Computed values

r2SCAN+rVV10 gives a single gold atom on free-standing graphene with a V2(555-777) defect (at the transition state for crossing the sheet) (remark: the spin state depends on the k-mesh) a Hirshfeld moment of Au of 0.08 μB and a net spin moment of 1 μB.
r2SCAN+rVV10 predicts that one Au atom on free-standing monolayer 1T-PtSe2 with one Se vacancy in the upper face (where it lands from below) (remark: the spin state depends on the k-mesh) has a Hirshfeld moment of Au of 0.17 μB and a net spin moment of 1 μB.
r2SCAN+rVV10 predicts that Au (single atom) / free-standing pristine 1L InSe (at the transition state for crossing the sheet) (remark: the spin state depends on the k-mesh) has a Hirshfeld moment of Au of 0.17 μB and a net spin moment of 1 μB.
r2SCAN+rVV10 predicts that Au adatom on free-standing 1H-MoS2 monolayer with a θ = 21.8° 5-7 tilt GB featuring S-S bonds (at its energetically most favourable site) (remark: the spin state depends on the k-mesh) has a Hirshfeld moment of Au of 0.00 μB and a net spin moment of 3 μB.
r2SCAN+rVV10 predicts that one gold atom on an unsupported 1T-phase HfSe2 monolayer with one selenium vacancy on the upper side (relaxed adsorption geometry, approach from above) (remark: the spin state depends on the k-mesh) has a Hirshfeld moment of Au of 0.01 μB and a net spin moment of 1 μB.